First-principles data

[PBEsol0] β-Ge3N4 (No. 176), uniaxial strain ∥ [0001]: +3%, transverse dimensions constant: calculated smallest valence-to-conduction band gap at the same k-point = 3.937 eV
[GFN1-xTB (tight binding)] zinc blende SiGe: Voigt–Reuss–Hill shear modulus = 39.31 GPa, modulus of elasticity (Hill average) = 100.7 GPa, elastic constant C11 = 114.7 GPa, elastic constant C12 = 57.27 GPa, elastic constant C44 = 48.52 GPa
[PET-OMat-S (machine-learned potential)] ZrNiSi2 (P4mm): ΔEf = -0.53 eV/atom
[PBE0@PBE] In2SeS (No. 187), -1.5% equibiaxial strain in (0001): calculated smallest valence-to-conduction band gap at the same k-point = 2.143 eV
[DFT-LDA] intermetallic Ni7Ru (No. 229), keeping the Fe7Ru lattice: average DOS within approximately ±0.2 eV of the Fermi level = 1.887 states/eV per atom, largest on-site spin moment = 0.000 μ_B
[DFT (PBE)] titanium cobalt germanide (TiCo6Ge6) (No. 191): V/N = 13.0 Å³ per atom
[PBE+U] CoVO2F2 (No. 40): V/N = 11.4 Å³ per atom
[RPBE] hafnium sulfide (HfS2), 2D sheet: calculated band gap = 1.44 eV
[DFT (PBE)] Cd2SSe (P3m1), +1.5% uniaxial strain along [0001]: frequency of the lowest Γ-point optical mode (negative values denote imaginary frequencies) = 37.55 1/cm
[MACE-MPA-0+D3(BJ) (machine-learned potential)] Al4PAs3 (No. 8): V/N = 22.2 Å³ per atom
[DFT (PBEsol)] zinc gallium aluminum oxide (ZnGaAlO4) (No. 160), under +2.25% shear between [11-20] and [1-100]: CBM effective mass = 0.27 m₀
[MACE-MPA-0 (machine-learned potential)] barium strontium ruthenium oxide (BaSrRu2O6) (No. 44), -0.8% equibiaxial strain in (001): E(ε) − E(0) = 1.247 meV per atom, mean biaxial stress (tension positive) = -1.937 GPa
[MACE-MPA-0 (machine-learned potential)] LaP3O8 (No. 8): V/N = 13.4 Å³ per atom
[DFT (PBEsol)] Zr3V2N5 (R-3m), at 15 GPa: a-axis length = 3.066 Å, cell parameter along the c axis = 36.74 Å, ρ = 7.421 g/cm3, average nearest-neighbor distance = 2.126 Å, ⟨dNN⟩ (Zr site, 6-fold coordination) = 2.205 Å
[SevenNet-l3i5 (machine-learned potential)] cadmium lanthanum scandium oxide (CdLaScO4) (No. 107): frequency of the lowest Γ-point optical mode (negative values denote imaginary frequencies) = -170.5 1/cm
[DFT (PBE)] lithium indium telluride (LiInTe2) (No. 160) (remark: without LO-TO splitting): highest optical phonon frequency at Γ = 342 1/cm
[LAK] barium lead titanium oxide (BaPbTi2O6) (No. 123), -0.75% equibiaxial strain in (001) (remark: doubtful: it includes the strain energy of another functional's geometry): E(ε) − E(0) = 9.323 meV per atom
[DFT (PBE)] cubic BaSnO3 (Pm-3m), -1.5% uniaxial strain along [001], other dimensions held: calculated smallest valence-to-conduction band gap at the same k-point = 1.008 eV; vs measured: unstrained BaSnO3 (Pm-3m): smallest direct gap = 3.5 eV (single crystal, onset of direct absorption, approximate, ellipsometry)
[PBE+D3(BJ)] Ru2Cl5Br (Amm2), +1.5% biaxial strain in the (001) plane: average DOS within approximately ±0.2 eV of the Fermi level = 0.761 states/eV per atom, mean biaxial stress (tension positive) = 1.014 GPa
[PET-MAD-S 1.6+D3(BJ) (machine-learned potential)] scandium lithium fluoride (ScLiF4) (No. 166): frequency of the lowest Γ-point optical mode (negative values denote imaginary frequencies) = -76.79 1/cm
[DFT (PBE)] MnNiP (P-62m), -1.6% biaxial strain in the (0001) plane: calculated band gap = 0.00 eV
[DFT (PBE)] stishovite (SiO2) (P42/mnm): ΔEf = -2.59 eV/atom; vs measured: formation enthalpy = -874.4 kJ/mol, or -3.0207 eV/atom (stishovite, 298 K)
[DFT (PBEsol)] intermetallic MnFePt2 (No. 123): magnetization M = 0.00 μB per atom
[PBE+D3(BJ)] TiPtS4 (C2/m), at 3 GPa: V/N = 17.8 Å³ per atom